DFT results

## amorphous InGaZnO$_{4}$ generated with a cooling rate of 270 K/ps, O atom (bonded to 4 Zn at 1.91 to 2.08 Å), defect-free quenched configuration #2
r²SCAN with semicore states results
remark: such values missed their lab check; a learned potential made the glass
¹⁷O quadrupolar coupling constant C_Q: 2.87 MHz

## amorphous In-Ga-Zn oxide (In:Ga:Zn = 1:1:2), O atom (bonded to 2 Ga and 1 Zn; to 1 In and 2 Ga without the defect; 3.09 Å from the defect) at an O vacancy (charge +2; the missing O was bonded to 1 In, 1 Ga and 2 Zn; nearest metals Zn at 1.8 Å, In at 2.3 Å, Zn at 2.5 Å, Zn at 3.0 Å and Ga at 3.1 Å)
LAK on r²SCAN geometries results
remark: such values missed their lab check; a learned potential made the glass; includes a lasting rearrangement of the glass
¹⁷O quadrupolar coupling constant C_Q: 4.27 MHz

## amorphous In-Ga-Zn oxide (In:Ga:Zn = 2:1:1), O atom (bonded to 2 In and 2 Zn; to 1 In and 3 Zn without the defect; 3.72 Å from the defect) at an O vacancy holding one H (charge +1; as H on metal; the missing O was bonded to 1 In, 1 Ga and 1 Zn; nearest metals Zn at 1.7 Å, In at 2.1 Å, Ga at 2.5 Å, Ga at 3.0 Å and Zn at 3.6 Å)
r2SCAN results
remark: such values missed their lab check; a learned potential made the glass; includes a lasting rearrangement of the glass
¹⁷O quadrupolar coupling constant C_Q: 1.54 MHz
η (EFG): 0.49

## amorphous In-Ga-Zn oxide (In:Ga:Zn = 1:3:2), O atom (bonded to 2 Ga and 1 Zn; 3.44 Å from the defect) at interstitial H (charge -1; as a hydroxyl; nearest metals Ga at 2.3 Å, Zn at 2.5 Å, Ga at 2.8 Å, Zn at 2.8 Å and Ga at 2.9 Å)
r2SCAN results
remark: such values missed their lab check; a learned potential made the glass; metals trap two of the electrons, and in HSE06 such forms are almost never as stable as charge +1
¹⁷O quadrupolar coupling constant C_Q: 5.59 MHz
η (EFG): 0.21